slab model of the orthorhombic Pca21 ZrO2 (100) surface (free-standing, 6 cation layers), c as the polar axis, biaxial strain of -1.5%, no adsorbates
functional: r2SCAN+rVV10
remark: not checked against measurements; the k-mesh can miss a band edge
E_ea relative to the bulk conduction-band edge (mean of both sides): 3.50 eV